DFT results

appearance of F⁺ from gaseous SbF2 under electron impact (co-products: SbF + 2 e⁻) by PBE0-D3(BJ)//ωB97X-D3(BJ) (remark: not checked against measurements) -> thermochemical onset at 0 K 21.83 eV
gas-phase dissociative electron attachment e⁻ + SnH(NMe2) → Sn(NMe2) + H⁻ by r2SCAN-D4//ωB97X-D3(BJ) (remark: not checked against measurements) -> thermochemical onset at 0 K 1.97 eV
gas-phase ion-pair formation e⁻ + SnH2(NMe2) → SnH2⁺ (as loosely held pieces) + NMe2⁻ + e⁻ by r2SCAN-D4//ωB97X-D3(BJ) (remark: not checked against measurements) -> thermochemical onset at 0 K 9.04 eV
gas-phase dissociative ionization e⁻ + ZnCl2(NMe3) → ZnCl2 + NMe3⁺ + 2 e⁻ by ωB97M-V//ωB97X-D3(BJ) (remark: not checked against measurements) -> thermochemical onset at 0 K 8.79 eV
gas-phase dissociative electron attachment e⁻ + Zr(MeCp)2Me(OMe) → Zr(MeCp)2(OMe)⁻ + CH3 by r2SCAN-D4//ωB97X-D3(BJ) (remark: not checked against measurements) -> thermochemical onset at 0 K 2.18 eV
gas-phase ion-pair formation e⁻ + Ti(OMe)4(OH2) → Ti(OMe)4⁻ + H2O⁺ + e⁻ by r2SCAN-D4//ωB97X-D3(BJ) (remark: not checked against measurements) -> thermochemical onset at 0 K 12.67 eV
appearance of H⁺ from gaseous SiHI under electron impact (co-products: SiI + 2 e⁻) by r2SCAN-D4//ωB97X-D3(BJ) (remark: not checked against measurements) -> thermochemical onset at 0 K 16.51 eV
ion-pair production in the gas phase (e + WF2(OH) → WF(OH)⁺ + F⁻ + e) by CCSD(T)//ωB97X-D3(BJ) (remark: not checked against measurements; a ground state's spin is unsure) -> thermochemical onset at 0 K 9.57 eV
appearance of F⁺ from gaseous MoOF4 under electron impact (co-products: MoOF3 + 2 e⁻) by ωB97M-V//ωB97X-D3(BJ) (remark: not checked against measurements) -> thermochemical onset at 0 K 21.69 eV
gas-phase dissociative electron attachment e⁻ + AlH(NEt2) → AlH + NEt2⁻ by ωB97M-V//ωB97X-D3(BJ) (remark: not checked against measurements) -> thermochemical onset at 0 K 1.58 eV
the gas-phase ion-pair formation e⁻ + SiMe2I2 → SiMe2I⁺ + I⁻ + e⁻ by r2SCAN-D4//ωB97X-D3(BJ) (remark: not checked against measurements) -> thermochemical onset at 0 K 6.88 eV
appearance of H⁺ from gaseous AsH2(NH2) under electron impact (co-products: AsH(NH2) + 2 e⁻) by B2GP-PLYP-D3(BJ)//ωB97X-D3(BJ) (remark: not checked against measurements) -> thermochemical onset at 0 K 16.37 eV